We ran DD-r2SCANH on a silver-on-niobium substitution in wolframite indium niobate (1 in 4) and found that its calculated E_gap (HOMO-LUMO) is 2.634 eV. We ran DFT (r2SCAN) on the neutral magnesium vacancy (site 5 of 5) in Mg₁₅Si (P6̄m2, hexagonal) (48-atom cell, Si-rich) and found that its E_f is 0.80 eV. When neutral tellurium on the selenium site (site 3 of 3) in Mg₂Cd₃Se₃Te₂ (Cm, monoclinic) (30-atom cell, from the pure elements) is calculated with PET-OMat-S+D3(BJ) (machine-learned potential), the E_f is 0.53 eV. We ran optB88-vdW on a Ba₂HgAsSb(010) slab (P2₁/m, monoclinic) (7.1 Å film) and found that its valence band maximum below the vacuum level is 3.61 eV. We ran rMS-RPBEl on the (110) surface of TaNbMo2 (P4/mmm) (4.5 Å film) (remark: doubtful: it includes the strain energy of another functional's geometry) and found that its surface energy γ is 2.80 J/m2. When Sn substituting for Al in Cs2LiAlCl6 (P-3m1) (25% Sn) is calculated with r2SCAN50 (remark: doubtful), the calculated maximum gap around the Fermi energy is 3.529 eV. When a neutral Al-on-Zn antisite in PtZn2Al (P63/mmc) (32-atom cell, from the pure elements) is calculated with PET-MAD-S 1.6 (machine-learned potential), the E_f is -0.52 eV. When Ir₂Ni₁₂CuAg (Cmmm, orthorhombic) is calculated with DFT (PBEsol), the ΔEf is 0.09 eV per atom. We ran DFT (r2SCAN) on a beryllium-on-copper substitution in Cu₂O (copper(I) oxide) (Pn3̄m, cubic) (12.5% Be) and found that its ⟨dNN⟩ (dopant site, 2-fold coordination) is 1.539 Å and its relative variation of the volume per atom is -7.500 %. When the neutral nickel vacancy (site 5 of 5) in Fe₃PtNi₈ (P2/m, monoclinic) (24-atom cell, from the pure elements) is calculated with DFT (r2SCAN), the E_f is 1.62 eV. When a Co₂Pt₃(110) slab (I4/mmm, tetragonal) (5.7 Å film) is calculated with DFT (r2SCAN), the electronic density of states near the Fermi level (within about 0.2 eV) is 0.798 states/eV per atom, the spin polarisation near the Fermi level is -51.30 % and the largest on-site spin moment is 2.276 Bohr magnetons. When neutral silicon on the germanium site (site 3 of 6) in ordered Ge₀.₇₅Si₀.₂₅ (R3m, rhombohedral) (72-atom cell, Ge-rich) is calculated with MACE-MPA-0 (machine-learned potential), the E_f is -0.09 eV.